- fluorinated α-Al2O3(1-102), with 8.2 terminal F and 8.2 bridging F per nm², surface Al atom (bonded to 5 O and F; 3.2 Å below the surface's top heavy atom; one of 10 alike): HSE06 ΔSCF on r2SCAN+rVV10 geometries (remark: its lab check passed, but had no case like this; the surface is metastable, as it has a lower form) Al 2p3/2 BE shift from the substrate signal 0.31 eV